Hf₅Sn₂Te₂S₁₀ (C2/m, No. 12) by HSE → calculated VBM–CBM gap 1.20 eV
LaMnGeO (P4/nmm, No. 129) by r²SCAN → cell volume per atom 19.2 Å^3/atom
MgMn2N2 (C2/m) by r²SCAN+rVV10 → cell volume per atom 10.7 Å^3/atom
NaLiCrO4 (Imma) by r²SCAN → cell volume per atom 11.1 Å^3/atom
Ba₂Co₂O₅ (P2₁/c, No. 14) by r²SCAN+U → net magnetic moment μ 0.00 Bohr magnetons per atom
Tl5Ni2Cl9 (C2/m) by r²SCAN+U → cell volume per atom 27.2 Å^3/atom
η-Nb₃Ni₂Si, compare: mixture by PBE against the same mixture → energy above the competing phase assemblage with the Perdew-Burke-Ernzerhof functional 54 meV/atom
cubic perovskite RbGeBr₃ by r²SCAN+rVV10 → rigidity modulus 15 GPa, Young's modulus E 38 GPa
B2 GdCu by r²SCAN → bulk elastic modulus 71 GPa
Mn(OH)₂ (P2₁2₁2₁, No. 19) by r²SCAN+rVV10 → crystallographic density D_x 2.69 g cm⁻³, signed distance to the hull of all other phases (positive above) 40 meV/atom, cohesion energy 4.15 eV per atom [observed: Mn(OH)2 (pyrochroite, P-3m1): density 3.25 g/cm³]
PdPt₂Cl₆ (P2₁/c, No. 14) by r²SCAN+rVV10 → crystallographic density D_x 5.97 g cm⁻³, signed distance to the hull of all other phases (positive above) 17 meV/atom, cohesion energy 3.36 eV per atom
GaTaO4 (I41/a) by r²SCAN → rigidity modulus 90 GPa, Young's modulus E 242 GPa
SrRhIrSi₂ (I4̄m2, No. 119) by r²SCAN → formation energy per atom -0.98 eV per atom
K₂AgVSe₄ (Fddd, No. 70) by HSE → calculated direct band gap 2.08 eV
K₂U₃O₉ (P4mm, No. 99) by r²SCAN+U → maximum local moment m_max 0.93 μB, magnetisation μ_0M 0.00 T, E(lowest non-FM order) − E(FM) -13 meV per magnetic atom
AsTeO₄F (P4/n, No. 85) by r²SCAN+rVV10 → net magnetic moment μ 0.00 Bohr magnetons per atom
KNiF₄ (P4/mmm, No. 123) by r²SCAN+U (remark: the magnetic order is undecided) → net magnetic moment μ 0.17 Bohr magnetons per atom
SrPd₂AlGe (I4mm, No. 107) by r²SCAN → net magnetic moment μ 0.00 Bohr magnetons per atom
BiTaS3 (Pma2) by r²SCAN+rVV10 → crystallographic density D_x 7.56 g cm⁻³, signed distance to the hull of all other phases (positive above) 47 meV/atom, cohesion energy 4.87 eV per atom, N(E_F) 0.45 per eV per atom
MnRuO₃ (R3̄, No. 148) by HSE → formation energy per atom -1.39 eV per atom
La₄O₄Se₃ (Amm2, No. 38) by an optimally tuned hybrid (PBE-based) → tuned short-range Hartree–Fock exchange fraction 30.1 %, spread of the Wannier function used for tuning 2.70 Å²
TlGa₄AsP₄ (P1, No. 1) by HSE → calculated direct band gap 1.81 eV
CaZrS₃ (R3c, No. 161) by r²SCAN+D3 → net magnetic moment μ 0.00 Bohr magnetons per atom
Rb2ZnCrF6 (P4/mmm) by r²SCAN+U → signed distance to the hull of all other phases (positive above) 41 meV/atom